Computed values

Fe8Rh11 [I4/mmm] was studied in r²SCAN, where its net moment equals 2.06 μB per atom.